Calculated properties

formula, space group, functional, result, experiment
Pd2Si, P-62m, r2SCAN, lattice parameter a 6.471 Å; c-axis length 3.501 Å; mass density 9.454 g/cc; ⟨d_NN⟩ 2.461 Å, "a = 6.493 Å (Fe2P type), density = 9.46 g/cm³ (hexagonal, large cell)"
CdZn3S4, Amm2, r2SCAN, lattice parameter a 3.884 Å; b lattice parameter 7.803 Å; c-axis length 11.06 Å; mass density 4.328 g/cc; ⟨d_NN⟩ 2.358 Å; minimum first-shell coordination distance d_min of Cd 2.486 Å, -
Sc3Se2S2, C2/m, r2SCAN, lattice parameter a 12.35 Å; b lattice parameter 3.723 Å; c-axis length 6.575 Å; mass density 3.977 g/cc; ⟨d_NN⟩ 2.631 Å; β (conventional cell) 99.47 °, -
MgCdZn₃S₅, R3m, r2SCAN, lattice parameter a 3.904 Å; c-axis length 48.33 Å; mass density 3.851 g/cc; ⟨d_NN⟩ 2.371 Å; minimum first-shell coordination distance d_min of Zn 2.331 Å; longest Zn bond length in the first coordination shell 2.372 Å, -